Calculated properties

According to DD-PBE0 on HSE06 geometries, Zr on Hf's site next to a vacancy of O in HfO2 [Pca21] (charge +1, spin 1/2, on the O site with 3 Hf at a mean 2.10 Å, about C1 symmetry, nucleus: O with 3 Hf at 2.05 to 2.14 Å, 3.2 Å from the atom with the most spin) (remark: the electron may be partly the host's own) has a ¹⁷O isotropic hyperfine coupling constant of -12.2 MHz, a ¹⁷O dipolar hyperfine coupling T (A∥ = a$_{iso}$ + 2T) of -3.84 MHz, a ¹⁷O nuclear quadrupole coupling e²Qq/h of 1.30 MHz and a site spin magnetisation (Voronoi-cell integration) of 0.047 electrons.
According to rev-vdW-DF2, the band of the antisymmetric C-H stretch of CH3 bonded to N (the higher in wavenumber of 2 such; 5 modes per cell) at the reacting site after the step O-H* + Mo(NMe2)4 → O-Mo(NMe2)3* + HNMe2 on OH-terminated α-cristobalite SiO$_2$(101) with 4.9 single Si-OH groups per nm² (1.6 nm² cell) (remark: the product may have lower forms) has an average length of the stretching bonds of 1.100 Å.